Calculated properties

Formula; Space group; Case; Method; Average lateral strain [%]
indium scandium aluminum nitride (InScAl₃N₅); R3m; +1.2% uniaxial strain along [0001]; r2SCAN; -0.251
Cd1 Hg5 S4 Te2; P3m1; +3% uniaxial strain along [11-20]; r2SCAN; -1.127
SnGe6C; P3m1; +1.5% uniaxial strain along [0001]; r2SCAN; -0.246
yttrium scandium aluminum nitride (YSc₅AlN₇); R3m; -1% uniaxial strain along [1-100]; r2SCAN; 0.220
calcium zinc phosphide (CaZn₂P₂); P-3m1; +3% uniaxial strain along [11-20]; r2SCAN; -0.596
Mg4RhPd2Au; R-3m; -1% uniaxial strain along [0001]; r2SCAN; 0.241
hafnium selenide (Hf₃Se₂); I4/mmm; +1.5% uniaxial strain along [110]; r2SCAN+D3(BJ); -0.385
Ir2Ni; P-3m1; -1% uniaxial strain along [11-20]; r2SCAN; 0.256